According to PBE, a two-dimensional crystal of SnPtS2Se2 [Pm, No. 6] (2L) (remark: doubtful) has an EA of 4.35 eV.
According to r2SCAN, a neutral P vacancy (site 3 of 5) in GaAl4P5 [Cm] (30-atom cell) (remark: doubtful: the moment doesn't fit the electron count, so bands are partly filled on this k-mesh) has a total magnetic moment per cell of 0.785 μ_B and a maximum site-projected spin moment of 0.093 μ_B.